Calculated properties

CoNi6Ge4 (P3m1, no. 156), neutral Va_Ge center (next to 10 Ni), 33-atom cell, from the pure elements / r²SCAN / energy of formation 1.36 eV
ordered Mg0.25Cd0.75Se0.5Te0.5 (Cmm2, no. 35), Cl_Te center, 1 in 8 / SCAN+rVV10 / theoretical largest E_g near the Fermi energy 0.999 eV / theoretical HOMO-LUMO gap 0.000 eV
Mg2SiO4 (Cmc21, no. 36), Sn_Mg center (4-fold site), 1 in 20 / HSE06 / energy of substitution 6.53 eV
Nb2Pd4InGa (Pmmm), Li substituting for Pd, 1 in 16 / PBEsol / N(E) within ~0.4 eV of E_F 0.634 states/eV per atom
ZnPS3 (R-3, no. 148) / HSE06+D3 / unit-cell parameter a 5.945 Å / lattice parameter c 19.70 Å / ρ 3.181 g/cm^3 / average nearest-neighbour interatomic distance 2.124 Å / mean layer spacing 6.568 Å [experiment: ZnPS3 (monoclinic, C2/m): density 3.18 g/cm³]
IrInO4 (P21/c, no. 14), N_O center (next to 2 In and 1 Ir), 1 in 16 / r²SCAN / energy of substitution 3.61 eV
Mn2Pt5Zn, (100) slab, about 8 Å thick ({110} on the underlying cubic axes), with V for the outermost Mn / HSE06 (remark: doubtful) / work function 4.67 eV
BaAl2S4, (100) film, about 8 Å thick (on the ordered crystal's own axes), with Te for the outermost S / TASK / theoretical bandgap 4.06 eV
PtCd2Ag2 (Cm, no. 8) / r2SCAN+D3(BJ) / formation energy from the elements -0.17 eV atom⁻¹
ThZn4 (I4/mmm), (100) surface, 4.2 Å film / r²SCAN / average nearest-neighbour interatomic distance 2.668 Å / z_max − z_min of the slab's atomic positions 2.516 Å / shortest interatomic distance d_min 2.561 Å
Hf2Ge (I4/mcm, no. 140), Ga_Ge center, 1 in 8 / PET-OMAD-S (machine-learned potential) / energy of substitution 0.72 eV
Cd2SnS2Se (P3m1, no. 156), (11-20) surface, 4.0 Å film / r2SCAN+D3(BJ) / surface energy 0.37 J m-2
Ba2GeO2Te2 (P21/m), (010) surface, 6.4 Å film / PBEsol / theoretical lowest direct bandgap 2.098 eV
Mg2Ru2Sn (P4/mbm, no. 127) / PBEsol / formation energy from the elements -0.05 eV atom⁻¹
CaNbIr2Al (I-4m2, no. 119), Ge_Al center, 1 in 5 / r²SCAN / energy of substitution 0.60 eV
Sc6Sb5Se (C2/m, no. 12), (010) surface, 6.1 Å film / PBEsol / N(E) within ~0.2 eV of E_F 0.665 states/eV per atom